Calculated properties

[DFT (PBEsol)] MgScGaO₄ [Imma], neutral V_O center (next to 2 Ga, 1 Mg and 1 Sc), 28-atom simulation cell, with respect to the elemental phases: energy of formation = 5.54 eV